{"formula": "orthorhombic CuAuIn2S4", "sg": "Fmm2, No. 42", "case": "point defect V_S, 8c site (0, 0.25, 0.1)", "xc": "DD-RSH-CAM", "transition level ε(0/+2) measured from the VBM [eV]": 0.95, "transition level ε(0/+2) measured down from the CBM [eV]": 1.22}
{"formula": "tetragonal ErPO4", "sg": "I41/amd, No. 141", "case": "point defect Zr_Er", "xc": "r2SCAN with HSE06 band edges", "remark": "4f levels left out", "transition level ε(-1/0) measured from the VBM [eV]": 7.37, "transition level ε(-1/0) measured down from the CBM [eV]": 0.71}
{"formula": "sinoite (Si2ON2)", "case": "point defect Cl_O", "xc": "r2SCAN with HSE06 band edges", "remark": "further charges may be stable", "transition level ε(-1/+1) measured from the VBM [eV]": 4.08, "transition level ε(-1/+1) measured down from the CBM [eV]": 2.53}
{"formula": "Ba4Zr3O10", "sg": "I4/mmm", "case": "interstitial O", "xc": "r2SCAN with HSE06 band edges", "remark": "further charges may be stable", "transition level ε(0/+2) measured from the VBM [eV]": 0.16}
{"formula": "Ca4GeP4", "sg": "P42/nmc", "case": "C on P's site", "xc": "HSE", "transition level ε(-1/0) measured from the VBM [eV]": 0.62, "transition level ε(-1/0) measured down from the CBM [eV]": 0.19}
{"formula": "tetragonal Ca5Bi3F", "sg": "I4/mcm, No. 140", "case": "point defect V_Bi, Wyckoff position 8h (0.34, 0.84, 0)", "xc": "HSE", "remark": "further charges may be stable", "transition level ε(+1/+2) measured from the VBM [eV]": 0.03, "transition level ε(+1/+2) measured down from the CBM [eV]": 0.40, "transition level ε(0/+1) measured from the VBM [eV]": 0.42, "transition level ε(0/+1) measured down from the CBM [eV]": 0.00}
{"formula": "tetragonal Ga2SbAs", "sg": "I-42d, No. 122", "case": "point defect Sb_Ga", "xc": "DD-RSH-CAM", "transition level ε(+1/+2) measured from the VBM [eV]": 0.53, "transition level ε(+1/+2) measured down from the CBM [eV]": 0.68, "transition level ε(0/+1) measured from the VBM [eV]": 0.77, "transition level ε(0/+1) measured down from the CBM [eV]": 0.43}
{"formula": "monoclinic BiSe2", "sg": "C2/m, No. 12", "case": "point defect V_Bi", "xc": "r2SCAN+rVV10 with HSE06 band edges", "remark": "further charges may be stable", "transition level ε(-1/+1) measured from the VBM [eV]": 0.59, "transition level ε(-1/+1) measured down from the CBM [eV]": 0.20}
{"formula": "V2O5", "sg": "Cc", "case": "Mn on V's site, site 4a at 0 0.13 0", "xc": "r2SCAN with HSE06 band edges", "transition level ε(-2/-1) measured from the VBM [eV]": 2.50, "transition level ε(-2/-1) measured down from the CBM [eV]": 0.48}
{"formula": "orthorhombic MgCuP", "sg": "Pnma, No. 62", "case": "point defect O_P", "xc": "HSE", "transition level ε(0/+1) measured from the VBM [eV]": 0.27, "transition level ε(0/+1) measured down from the CBM [eV]": 0.23, "transition level ε(-1/0) measured from the VBM [eV]": 0.36, "transition level ε(-1/0) measured down from the CBM [eV]": 0.13}
{"formula": "monoclinic BiSb7Te12", "sg": "C2/m, No. 12", "case": "point defect H_i", "xc": "HSE", "transition level ε(-1/+1) measured from the VBM [eV]": 0.37, "transition level ε(-1/+1) measured down from the CBM [eV]": 0.12}
{"formula": "beta-Ga2O3", "case": "point defect W_Ga, 4i site at (0.34, 0, 0.19)", "xc": "r2SCAN with HSE06 band edges", "transition level ε(+2/+3) measured from the VBM [eV]": 1.98, "transition level ε(+2/+3) measured down from the CBM [eV]": 2.20, "transition level ε(+1/+2) measured from the VBM [eV]": 3.09, "transition level ε(+1/+2) measured down from the CBM [eV]": 1.09, "transition level ε(0/+1) measured from the VBM [eV]": 4.05, "transition level ε(0/+1) measured down from the CBM [eV]": 0.12}
{"formula": "rhombohedral LaAlO3", "case": "Mg_Al-N_O associate", "xc": "r²SCAN", "remark": "Mg_Al–N_O(+1) is lower with its parts further apart", "transition level ε(+1/+2) measured from the VBM [eV]": 0.57, "transition level ε(-1/+1) measured from the VBM [eV]": 0.74}
{"formula": "tetragonal In2AsP", "sg": "I-42d, No. 122", "case": "point defect V_P", "xc": "DD-RSH-CAM", "remark": "further charges may be stable", "transition level ε(+1/+3) measured from the VBM [eV]": 0.05, "transition level ε(+1/+3) measured down from the CBM [eV]": 0.92, "transition level ε(-1/+1) measured from the VBM [eV]": 0.83, "transition level ε(-1/+1) measured down from the CBM [eV]": 0.14}
{"formula": "hexagonal BaZn(BO3)F", "sg": "P-6, No. 174", "case": "point defect S_F", "xc": "r2SCAN with HSE06 band edges", "transition level ε(-1/+1) measured from the VBM [eV]": 2.03, "transition level ε(-1/+1) measured down from the CBM [eV]": 3.44}
{"formula": "orthorhombic SrCa3Ge2", "sg": "Pmc21, No. 26", "case": "point defect Ge_i", "xc": "HSE", "transition level ε(+1/+2) measured from the VBM [eV]": 0.07, "transition level ε(+1/+2) measured down from the CBM [eV]": 0.75, "transition level ε(0/+1) measured from the VBM [eV]": 0.38, "transition level ε(0/+1) measured down from the CBM [eV]": 0.43}